First-principles data

formula; space group; method; result
Ag7 Te1; Fm-3m, no. 225; DFT-r2SCAN; "elastic constant (C11) 98.2 GPa; elastic constant (C12) 80.5 GPa; elastic constant (C44) 31.0 GPa"
Cu2AlBS4; I-4; DFT-r2SCAN; elastic constant (C16) 0.5 GPa
Ir1 Sc1 Zr2; Immm, no. 71; DFT-r2SCAN; "elastic constant (C44) 55.1 GPa; elastic constant (C55) 86.0 GPa; elastic constant (C66) 45.6 GPa"
Ba3 Ga3 Rh1; C2/m, no. 12; DFT-r2SCAN; "elastic constant (C44) 19.2 GPa; elastic constant (C55) 16.3 GPa; elastic constant (C66) 7.2 GPa; elastic constant (C15) 2.3 GPa; elastic constant (C25) 5.1 GPa; elastic constant (C35) 2.9 GPa"
Cr1 Li1 Mo2 O8; P-1, no. 2; r2SCAN+U; "elastic constant (C11) 173 GPa; elastic constant (C12) 53.5 GPa; elastic constant (C13) 31.3 GPa; elastic constant (C22) 161 GPa; elastic constant (C23) 54.0 GPa; elastic constant (C33) 68.3 GPa"
VMoO5; Cm; r2SCAN+U+rVV10; "elastic constant (C11) 254 GPa; elastic constant (C12) 96.2 GPa; elastic constant (C13) 81.7 GPa; elastic constant (C22) 268 GPa; elastic constant (C23) 59.9 GPa; elastic constant (C33) 83.0 GPa"
InPO4; I41/amd; DFT-r2SCAN; "elastic constant (C11) 259 GPa; elastic constant (C12) 44.6 GPa; elastic constant (C13) 134 GPa; elastic constant (C33) 415 GPa; elastic constant (C44) 75.4 GPa; elastic constant (C66) 25.4 GPa"
Pd3 Si1 Y4; Pmm2, no. 25; DFT-r2SCAN; "elastic constant (C44) 35.5 GPa; elastic constant (C55) 19.7 GPa; elastic constant (C66) 40.9 GPa"